Computed values

DD-RSH-CAM gives an Ag_Hf center in 1T-HfS2 a nearest-neighbour Ag–S distance, charge state +1 of 2.47 Å, a Δr(Ag) from the lattice site, q = +1 of 0.01 Å, a nearest-neighbour Ag–S distance, charge state 0 of 2.46 Å, a Δr(Ag) from the lattice site, q = 0 of 0.00 Å, a nearest-neighbour Ag–S distance, charge state -1 of 2.43 Å and a Δr(Ag) from the lattice site, q = -1 of 0.00 Å.